Ta5Nb4Rh2 in C2/m was studied in r2SCAN meta-GGA, where its D(E_F) equals 0.56 per eV per atom.

Sc5Ge3 in I4/mcm was studied in r2SCAN meta-GGA, where its D(E_F) equals 0.68 per eV per atom.

Sc3I7Br in P3m1 was studied in r2SCAN+rVV10, where its D(E_F) equals 0.38 per eV per atom.

Within r2SCAN meta-GGA, CaRhSb2 in P4/nmm is found to have a D(E_F) of 0.56 per eV per atom.

Within r2SCAN meta-GGA, Y2Ni5Ge3 in Cmc2_1 is found to have a D(E_F) of 0.71 per eV per atom.

Within r2SCAN meta-GGA, eta-carbide-type Ti3Cu3O is found to have a D(E_F) of 0.61 per eV per atom.

ErVB4 in Pbam was studied in r2SCAN meta-GGA, where its D(E_F) equals 0.16 per eV per atom.

Mn3Al in Fm-3m was studied in r2SCAN meta-GGA, where its D(E_F) equals 0.70 per eV per atom.

Sr2MgIn8 in P4/mmm was studied in r2SCAN meta-GGA, where its D(E_F) equals 0.46 per eV per atom.

Within r2SCAN meta-GGA, Ni2CoAl in F-43m is found to have a D(E_F) of 0.88 per eV per atom.

CaCoGe2 in Cmcm was studied in r2SCAN meta-GGA, where its D(E_F) equals 0.55 per eV per atom.

CaNi2SiP in P4/nmm was studied in r2SCAN meta-GGA, where its D(E_F) equals 0.53 per eV per atom.

Zn4Ga5Al2 in Immm was studied in r2SCAN meta-GGA, where its D(E_F) equals 0.30 per eV per atom.

Within r2SCAN meta-GGA, Pd3SnO6 in Cmmm is found to have a D(E_F) of 0.35 per eV per atom.

skutterudite PrOs4P12 was studied in r2SCAN meta-GGA, where its D(E_F) equals 0.28 per eV per atom.

Within r2SCAN meta-GGA, VPd6Au5 in Cmmm is found to have a D(E_F) of 0.46 per eV per atom.

Ca2Cu2Ga in Immm was studied in r2SCAN meta-GGA, where its D(E_F) equals 0.42 per eV per atom.

Cr3Co3B4 in Amm2 was studied in r2SCAN meta-GGA, where its D(E_F) equals 0.56 per eV per atom.

Within r2SCAN meta-GGA, MgZr2Ga in P4/mmm is found to have a D(E_F) of 0.84 per eV per atom.

Hf2MnCo5B2 in P4/mbm was studied in r2SCAN meta-GGA, where its D(E_F) equals 0.27 per eV per atom.

Within r2SCAN meta-GGA, V6NiRh5 in Immm is found to have a D(E_F) of 0.75 per eV per atom.

Within r2SCAN meta-GGA, Ca4ScZn5 in P4/mmm is found to have a D(E_F) of 0.62 per eV per atom.

Within r2SCAN meta-GGA, Ta2MnPt9 in P4/mmm is found to have a D(E_F) of 0.085 per eV per atom.

Within r2SCAN+rVV10, Ba3Ce2UP6 in C2/m is found to have a D(E_F) of 0.90 per eV per atom.

Within r2SCAN meta-GGA, Ti3Ag2In3 in Immm is found to have a D(E_F) of 0.44 per eV per atom.

Within r2SCAN meta-GGA, La2MgIr4Ga3 in P-4m2 is found to have a D(E_F) of 0.41 per eV per atom.

Ti2TaAg in P4/mmm was studied in r2SCAN meta-GGA, where its D(E_F) equals 0.71 per eV per atom.

Within r2SCAN meta-GGA, Zr5Ru4Zn in P4/mmm is found to have a D(E_F) of 0.19 per eV per atom.

Within r2SCAN meta-GGA, CoNi3P2 in Ibam is found to have a D(E_F) of 0.51 per eV per atom.

Within r2SCAN meta-GGA, SrCa3Au2 in Pmc2_1 is found to have a D(E_F) of 0.73 per eV per atom.

BaGeN in C2/m was studied in r2SCAN meta-GGA, where its D(E_F) equals 0.13 per eV per atom.

La8Ir3Pt2 in P-1 was studied in r2SCAN meta-GGA, where its D(E_F) equals 0.76 per eV per atom.